PBEsol predicts that the band of the Si-O stretch of OH bonded to Si (mixed with the motion of the slab's own bonds; 2 modes per cell) at the reacting site after the step O-H* + BCl3 → O-BCl2* + HCl on α-cristobalite SiO2(101) with 4.9 single silanols per nm² (1.6 nm² cell) (remark: not checked against measurements; the product may have lower forms; rough, from few k-points) has an infrared intensity (per cell, summed over both in-plane directions) of 110 km/mol.